## α-cristobalite SiO2(101) with 4.9 single silanols per nm², band of the O-H stretch of OH bonded to Si (one mode per cell) at the reacting site after the step O-HfCl3* + glycol → O-HfCl2(OCH2CH2OH)* + HCl (earlier: HfCl4 binds at O-H and loses Cl as HCl), 1.6 nm² cell
GGA-PBEsol results
remark: not checked against measurements; another conformer than in r2SCAN+rVV10; the product may have lower forms; rough, from few k-points
infrared intensity (per cell, summed over both in-plane directions): 290 km/mol